gas-phase DEA channel Pt(OH)2 + e⁻ → Pt(OH)⁻ + OH by ωB97M-V//ωB97X-D3(BJ) (remark: not checked against measurements; a ground state's spin is unsure) → thermochemical threshold at 0 K 1.79 eV